formula  system  functional  remark  quadrupole coupling C_Q of ¹¹⁵In [MHz]  field-gradient asymmetry η
amorphous InGaZnO4  In atom (bonded to 5 O at 2.01 to 2.48 Å), defect-free, quenched sample 4  r2SCAN meta-GGA  such values missed their lab check, which had only other elements; a learned potential made the glass  252  0.31